gaseous PbCl, name: lead monochloride by ωB97M-V//ωB97X-D3(BJ) => Pb 6p share of the extra electron's orbital in the relaxed anion 94 %, Cl 3p share of the extra electron's orbital in the relaxed anion 4 %, root-mean-square radius of the extra electron's orbital in the relaxed anion 2.2 Å